DFT results

When polar orthorhombic (Pca21) HfO2 with Sc on 12.5% of the cation sites and compensating vacancies on 3.12% of the O sites ((001) film at -2% biaxial strain, one quasi-random Hf28Sc4O62 cell, uniform polarization reversal through the tetragonal structure) is calculated with r2SCAN+rVV10 (remark: the tetragonal structure is distorted), the volume per cation site (at the transition state) is 32.14 Å³ and the computed band gap (at the transition state) is 4.66 eV. We ran HSE06 ΔSCF on r2SCAN geometries on Si-site Zr next to the K interstitial in alpha-quartz SiO2 in P3221, #154 (charge +1, atom: O with 1 Si at 1.61 Å, 1 Zr at 1.96 Å and 1 K at 2.96 Å, 2.0 Å from the defect) (remark: such values missed their lab check) and found that its core-level O 1s binding-energy shift (relative to the perfect crystal) is -0.12 eV. When Al–As bond cleavage in AlCl2(H2O)-AsH2 (a cluster model of AlAs) by H3PO4 in aqueous solution (pathway other than the lowest located, new ligand first coordinates at the metal center, 3 additional waters treated explicitly, 1 molar etchant) is calculated with ωB97M-V/C-PCM//B3LYP-D4 (remark: this method missed its lab check; the metal has fewer neighbors than in many solids, so may react far more easily than its film; the metal may hold too few waters; ωB97M-V's barriers on metals are below measured ones), the Gibbs energy barrier at 25 °C (largest rise from the reactants or any minimum reached first) is 80.2 kJ/mol. We ran hybrid DFT (HSE06) on monoclinic (P21/c) Hf0.25Zr0.75O2 with Al on 12.5% of the cation sites and compensating vacancies on 3.12% of the O sites (stress-free, one quasi-random Zr21Hf7Al4O62 cell) (remark: not checked against measurements) and found that its mean optical permittivity is 4.29. When Ag on Zn's site next to Mg on Zn's site in wurtzite ZnO in P63mc (charge +1, spin 1, about C1 symmetry, nucleus: O with 1 Mg at 1.93 Å, 2 Zn at 1.98 to 2.00 Å and 1 Ag at 2.09 Å, 2.09 Å from the atom with the most spin) is calculated with hybrid DFT (HSE06) (remark: the sign means little, as η is near 1), the quadrupole coupling eQVzz/h of ¹⁷O is 3.11 MHz and the field-gradient asymmetry η is 0.97. We ran r2SCAN+rVV10 on Ruddlesden-Popper Sr4Ti3O10 with 4 Pb for Sr in 2 formula units (lowest arrangement found, stress-free, space group P1, the ideal Ruddlesden-Popper cell's axes a ≤ b) (remark: not checked against measurements; the cell is polar, so this may be a frozen ferroelectric's response; its symmetry isn't settled; includes local shifts around the defects) and found that its ionic polarization from formal charges is 4.9 μC/cm². We ran ωB97M-V/C-PCM//B3LYP-D4 on Si(GeH3)2(OH)–GeH3 + H2O (aqueous Si–Ge cleavage assisted by NH3, SiGe cluster model) (extra explicit H2O: 3, etchant: 1 mol/L, pathway: direct, no adduct) (remark: this method missed its lab check) and found that its Gibbs energy of the reactant complex relative to the separated reactants (25 °C) is 17.0 kJ/mol, its Gibbs energy of the first transition state relative to the separated reactants (Si-O forms, Si-Ge breaks and H transfer, 25 °C) is 54.2 kJ/mol, its Gibbs energy of the intermediate relative to the separated reactants (with the bond broken and a new group on the center, 25 °C) is 17.0 kJ/mol, its Gibbs energy of the second transition state relative to the separated reactants (H transfer, 25 °C) is 29.1 kJ/mol and its Gibbs energy of the product complex relative to the separated reactants (25 °C) is -51.3 kJ/mol. When In on Si's site near the interface of amorphous SiO2 on amorphous InGaZnO4 (2.1 Å into the amorphous SiO2 from interface 2, at a site bonded to 4 O) is calculated with hybrid DFT (HSE06) (remark: one site in one model; a metastable level; includes a wider rearrangement of the stack; not converged with the cell's size; this method missed its lab check; includes rebonding), the vertical level above valence band of amorphous InGaZnO4 (charge 0 to -1) is 3.31 eV, the relaxation energy after the vertical transition (charge 0 to -1) is 2.47 eV and the mass-weighted displacement ΔQ between the charge states (0/-1) is 7.0 amu^½ Å. When Ga-site B next to a N self-interstitial in GaN (charge +2, Cs symmetry, local vibrational mode: the 2nd highest of 11) is calculated with RPBE at r2SCAN's lattice, the harmonic wavenumber is 1135 cm-1. We ran RPBE ΔSCF on r2SCAN+rVV10 geometries on an N atom (bonded to H and 2 C, and to Rh of the surface) of intact adsorbed HNEtMe on bare Rh(111) (coverage 1.01 per nm²) (remark: its lab check passed, but had no case like this) and found that its core-level N 1s binding energy (from the Fermi level, calibrated to one measured line) is 399.74 eV. We ran r2SCAN+rVV10 on initially clean anatase TiO2(001) after substitution of 5.5 O atoms per nm², each by 2 F (1.28 nm² supercell) (remark: the starting surface has a lower form) and found that its number of broken back bonds in the cell is 0. We ran PBEsol on r2SCAN geometries on a single interstitial Ir atom in a-Sc2O3 (ε_F = E_g/2, referenced to the VBM) (remark: not checked against measurements; a learned potential made the glass) and found that its most stable charge state is 1 e.